Calculated properties

compound; symmetry; theory; result
NiPdRhZr; #47; r2SCAN; "resistivity times mean free path along worst axis 15.1 ×10⁻¹⁶ Ω m²; spin polarisation of current -13 %"
Hf2Pd3Ag; P4mm; r2SCAN; bulk modulus 162 GPa
AcEuPd4; #216; r2SCAN; "unscreened plasma energy of free electrons 3.57 eV; lowest plasmon 9.32 eV; plasmonic quality −ε1/ε2 at 633 nm 0.06; sunlight absorbed by an opaque piece 44 %; daylight through a 10 nm film 25 %; mean interband ε2 from 800 to 2500 nm 28"
CCrNa2O7P; #11; r2SCAN+U; "electron density of states mass 12 m_e; effective density of conduction states at 300 K 1.1e+21 per cm³; distance to the next conduction band of its spin 0.00 eV; hole mass 38 m_e; hole density of states mass 21 m_e; effective density of valence states at 300 K 2.4e+21 per cm³"